Computed values

Calculations on orthorhombic W2S3Se (space group Pmc2_1) with PBE+D3(BJ) yield a configurational energy (Pmn21 ordering taken as zero) of -1.169 meV per atom.